Simulation summary

Q: What does r2SCAN meta-GGA give for MgV2O6 [Pnma]?
A: The mass per unit volume is 3.82 g cm⁻³, the formation energy with respect to competing phases is 117 meV/atom and the cohesion energy is 5.68 eV/atom.